{"compound": "hafnium zirconium oxide (HfZr₂O₆)", "space_group": "#14", "method": "r²SCAN", "E_form [eV atom⁻¹]": -3.8}
{"compound": "lanthanum oxide (La₃O₄)", "space_group": "#164", "method": "r²SCAN", "magnetic moment per atom [μ_B/atom]": 0.0}
{"compound": "YCoB₂O₆", "space_group": "#163", "method": "r²SCAN+U", "D_calc [g/cm^3]": 4.52, "energy relative to competing phases [meV per atom]": 55}
{"compound": "SnFeNiMgSe₄", "space_group": "#25", "method": "HSE06+D3", "remark": "the magnetic order is undecided", "magnetic moment per atom [μ_B/atom]": 0.1}